loss of one Cl atom from adsorbed MoCl$_4$ to the Mo(110) surface, leaving MoCl$_3$* and Cl*, at a boron precoverage of 23.2 atoms per nm², in-plane cell area 1.12 nm²
functional: rev-vdW-DF2
remark: the barrier may be too low, as DFT didn't follow the whole path
Mo-Cl distance in the transition state (breaking bond): 3.51 Å
magnitude of the transition state's imaginary frequency (rigid slab): 157 cm-1
net Bader charge on the adsorbate in the transition state: -0.53 e
zero-point correction to the forward barrier: -0.02 eV

formation of MoO(NH)(OH)Cl* and Cl* from MoO(NH)(OH)Cl$_2$* on the Mo/N-terminated β-Mo$_2$N(001) slab
functional: rev-vdW-DF2
Mo-Cl distance in the transition state (breaking bond): 3.15 Å
magnitude of the transition state's imaginary frequency (rigid slab): 64 cm-1
net Bader charge on the adsorbate in the transition state: -1.68 e
zero-point correction to the forward barrier: -0.01 eV

the reaction MoCl5* → MoCl4* + Cl* on Si-terminated tetragonal MoSi2(112) precovered with 19.4 Mo per nm², 1.24 nm² cell
functional: rev-vdW-DF2
remark: the saddle has no imaginary mode on a rigid slab; further bonds break past the saddle
Mo-Cl distance in the transition state (breaking bond): 3.03 Å
net Bader charge on the adsorbate in the transition state: -1.82 e
zero-point correction to the forward barrier: -0.01 eV

reaction MoCl$_5$* + SiI$_3$* → MoCl$_4$* + SiClI$_3$* on the Si-terminated Mo$_3$Si(110) surface
functional: rev-vdW-DF2
Mo-Cl distance in the transition state (breaking bond): 2.94 Å
Cl-Si distance in the transition state (forming bond): 2.87 Å
magnitude of the transition state's imaginary frequency (rigid slab): 97 cm-1
net Bader charge on the adsorbate in the transition state: -1.77 e
zero-point correction to the forward barrier: -0.01 eV